DFT results

Compound	Symmetry	Case	Method	Density of states within about 0.4 eV of the Fermi level [states/eV per atom]
Ti2Co3Si	P63/mmc, #194	point defect Hf_{Ti}, substituted fraction x = 1/12	DFT-r2SCAN	0.939
NbCoP	Pnma, #62	-	DFT (LDA)	0.721
Ta2WAl	P4/mmm, #123	neutral point defect Ta_{W}, periodic cell with 32 atoms	DFT-PBEsol	0.588
GaAlNAs	P2221, #17	neutral point defect V_{Al}, periodic cell with 32 atoms	DFT (LDA)	0.213